Calculated properties

| Compound | Method | Remark | Segregation energy from the same defect in bulk NiSi (negative if bound) [eV] |
|---|---|---|---|
| diffusion of the pair of substitutional Co and a vacancy on Ni sites along the (110) twin boundary in MnP-type NiSi | GGA-PBEsol | not checked against measurements | -0.39 |